DFT results

crystal; space group; system; method; remark; result
HO–Si(O)(O)–Si–H surface dimer at +0.5% strain; -; -; DFT-PBE; -; "strain and crowding energy 0.48 eV per dimer; ionisation energy 4.67 eV"
W2MoC3; P-62m, #189; -; DFT-r2SCAN; -; formation energy -0.17 eV per atom
Ca2Pd2Cd; Immm, #71; (011) facet; DFT-r2SCAN; -; surface energy 0.92 J/m²
CsPt2Zn; Cmmm, #65; -; DFT-PBE; -; formation energy -0.29 eV per atom
Nb5B8S2; P-3m1, #164; (0001) facet; DFT-r2SCAN; -; work function 5.49 eV
RbLuO2; R-3m; -; DFT-r2SCAN; -; calculated least direct gap 4.09 eV
GdSBr; R-3m, #166; -; r²SCAN+rVV10; -; net magnetic moment 0.00 μB per atom
TcAlGe; C2/c, #15; -; DFT-r2SCAN; -; formation energy -0.38 eV per atom
Os(0001), 100 °C, 100 Pa; -; -; VASP (RPBE); counted from water less hydrogen; energy of adsorbed O 0.07 eV
ThCuAs2; P4/nmm, #129; -; DFT-r2SCAN; -; "density 9.15 g/cm³; energy above competing phases 36 meV/atom; cohesive energy 4.80 eV/atom; states at Fermi level 0.27 per eV per atom"
Ir5SiSb2; I4/mcm, #140; -; DFT-r2SCAN; -; net magnetic moment 0.00 μB per atom
rhodium monoboride; Cmcm, #63; (131) facet; DFT-r2SCAN; -; surface energy 2.10 J/m²
strained Si (ε = −0.31%) doped to N_B = 1 × 10¹³ cm⁻³; -; -; VASP (PBEsol); -; "binding energy 37.3 meV; rms radius 2.93 nm; freeze-out temperature 43.7 K"
20 µm of 3C-AlN, doped to 4e15 cm⁻³; -; -; DFT-PBEsol; -; energy above the binaries 22.7 meV per atom
SiC: 4H-SiC with 3 O added, structure 8d37e5; -; -; our DFT code (PBEsol); -; energy from the start -0.98 eV
Cs2Pt3S4; Fmmm, #69; -; DFT-HSE06; -; calculated least direct gap 2.75 eV
NpCu4Al8; I4/mmm; interstitial H; DFT-r2SCAN; -; "binding energy of one added H atom -0.64 eV; volume that one added H atom takes up 2.2 Å³; change of the cell's net moment with one H atom added 0.00 μB"
Rb2CaMgCl6; I4/m, #87; -; r²SCAN+rVV10; -; volume 26.9 Å³ per atom
CrVO5; Cm, #8; -; r²SCAN+U; -; calculated band gap 1.77 eV
YRe2SiC; Cmcm, #63; -; DFT-r2SCAN; -; net magnetic moment 0.00 μB per atom
LaBN2; Cmc2_1, #36; -; r²SCAN+rVV10; -; formation energy -1.56 eV per atom
Mg3NiPd2; Cmmm, #65; -; DFT-r2SCAN; -; calculated band gap 0.00 eV
K3GaO3; C2/m, #12; -; DFT-r2SCAN; -; formation energy -1.78 eV per atom
Ta3N4H; P-3m1; no spin; r²SCAN+rVV10; -; "density 12.20 g/cm³; cohesive energy 6.76 eV/atom; states at Fermi level 0.315 per eV per atom"
Zn2ScO2N; P-3m1, #164; -; DFT-r2SCAN; -; net magnetic moment 0.00 μB per atom
NbSe2Cl2; C2/m, #12; -; DFT-r2SCAN; -; formation energy -1.13 eV per atom
SrRu6P4; P-6m2, #187; (20-21) facet; RPBE; -; adsorption energy of whole N2 in RPBE -0.66 eV
YInSe2; R-3m; -; r²SCAN+rVV10; -; volume 28.0 Å³ per atom
BaAuGa; P2_13, #198; (110) facet; DFT-r2SCAN; -; surface energy 0.73 J/m²
Rb2Te2S; Cc, #9; -; DFT-r2SCAN; -; formation energy -0.90 eV per atom
BaSi7N10; Pc; neutral Si vacancy; DFT-r2SCAN; -; change of the net moment by a vacancy 0.00 μB
WS2 containing 10^20.5 Nb atoms/cm³, grown at 1100 °C and anion richness 0.77 (0 = anion-poor, 1 = anion-rich); -; -; our DFT code (r²SCAN); an upper limit; log10 of the compensating charge per cm³ 12